DFT results

1. Sc3Hf2ZrN6 in C2/m, neutral Sc-on-Hf antisite, 36-atom cell, from the pure elements: GGA-PBEsol ΔEf -0.44 eV
2. tetragonal magnesium boronitride (Mg3BN3) in No. 123, In_B defect, substitution level 1/8: SOGGA substitution energy 4.72 eV
3. monoclinic La8As3PSe4 in No. 5: optPBE-vdW (remark: doubtful: it includes the strain energy of another functional's geometry) ΔH_mix relative to La2AsSe (C2/c) and La2PSe (C2/c) 0.624 meV/atom
4. rhombohedral Co3Sn4 in No. 166, (0001) face, 8.8 Å thick film: GGA-PBEsol specific surface energy 0.80 J/m²
5. monoclinic SrY2Te4 in No. 10, v_Y (q = 0) defect (site 2 of 2), 28-atom host supercell: r²SCAN mean outward NN displacement Δr around the defect 0.023 angstrom, maximum atomic displacement in the host lattice 0.100 angstrom
6. orthorhombic Ir3B2 in No. 43, v_B (q = 0) defect, 30-atom host supercell: r²SCAN density of states within about 0.4 eV of the Fermi energy 0.618 states/eV per atom
7. orthorhombic ordered CuIn0.5Ga0.5O2 in No. 44, P_O defect (site 4 of 4), substitution level 1/16: r2SCAN+rVV10 (remark: doubtful: it includes the strain energy of another functional's geometry) substitution energy 5.36 eV
8. monoclinic ordered Mg0.75Zn0.25Cu2 in No. 8, v_Cu (q = 0) defect (site 5 of 6), pure-element reservoirs, 36-atom supercell: PET-OMat-S (machine-learned potential) ΔEf 0.94 eV